DFT results

## SiO2/Si(001) stack (structure 2), O atom (bonded to 2 Si at 1.62 to 1.64 Å with an angle of 138°; 2.7 Å from the defect's centre; 0.5 Å into the Si from the interface) at interstitial H (charge +1; 2.5 Å into the Si from the interface) in a stack
HSE06 results
remark: one small model of the interface
ground-state IAO charge of O: -0.88 e

## Ce-doped m-HfO2 (P21/c, 12.5% of cation sites) with layer-by-layer dopant filling of adjacent cation planes normal to the polar phase's c axis, stress-free, Hf28Ce4O64 cell
r²SCAN+rVV10 results
remark: not checked against measurements
relative energy with respect to the ferroelectric Pca2_1 phase: -13.7 meV per formula unit

## layer-doped Pca21 ZrO2 (Y cation fraction 12.5%, adjacent cation planes parallel to the ab plane filled in succession, charge compensated by vacancies on 3.12% of the O sublattice), stress-free, Zr28Y4O62 cell
r²SCAN+rVV10 results
remark: the polar phase is strongly distorted
theoretical density: 5.885 g/cm^3
effective polar phonon wavenumber: 249 cm⁻¹

## Y5Ir3 intermetallic (space group P63/mcm), r2SCAN structure
PBEsol results
remark: the structure isn't fully relaxed
v_F (Fermi-surface average): 2.88 ×10⁵ m/s